Task: estimate the GGA-PBEsol result for ZnPt2CaSi (space group P4/nmm).
Answer: DOS near EF (about ±0.2 eV) 0.462 states/eV per atom, elastic stiffness coefficient c11 149.8 GPa, elastic stiffness coefficient c12 78.75 GPa, elastic stiffness coefficient c13 120.0 GPa, elastic stiffness coefficient c33 191.1 GPa and elastic stiffness coefficient c44 44.52 GPa

Q: What does GGA-PBEsol give for NiIr2Ge2 (space group P4/mbm) (at 5 GPa)?
A: The DOS near EF (about ±0.2 eV) is 0.505 states/eV per atom.

Task: estimate the HISS result for Sn4Cu2La3 (space group C2/m) ((100)-plane biaxial strain: +2%, cell clamped out of plane).
Answer: DOS near EF (about ±0.2 eV) 0.310 states/eV per atom, strain energy per atom 12.06 meV/atom and avg. in-plane stress (+ = tension) 3.436 GPa

Q: What does r²SCAN give for AlCuCoRu (space group P4mm) (shear strain of +2.25% between the [001] and [110] directions)?
A: The DOS near EF (about ±0.2 eV) is 0.737 states/eV per atom, the avg. Fermi velocity vF is 3.234 10⁵ m/s, the spin polarization near EF is -63.70 %, the maximum local spin moment is 1.358 μB, the strain energy per atom is 2.787 meV/atom and the shear stress is 3.253 GPa.

Q: What does LAK give for MgHf4N2S (space group P-6m2)?
A: The DOS near EF (about ±0.2 eV) is 0.355 states/eV per atom.

Q: What does r2SCAN+rVV10 give for PbTaY (space group P4/nmm) (in the unit cell of YTaGe)?
A: The DOS near EF (about ±0.2 eV) is 0.785 states/eV per atom.

Q: What does WC give for RuAg (space group P4/mmm) (in the unit cell of AgCu)?
A: The DOS near EF (about ±0.2 eV) is 1.438 states/eV per atom and the avg. Fermi velocity vF is 3.424 10⁵ m/s.

Task: estimate the r²SCAN result for Ni5Sn2 (space group P4/mmm).
Answer: DOS near EF (about ±0.2 eV) 0.433 states/eV per atom, GH 54.37 GPa, E_Hill 146.2 GPa, elastic stiffness coefficient c11 191.0 GPa, elastic stiffness coefficient c12 128.9 GPa and elastic stiffness coefficient c13 142.7 GPa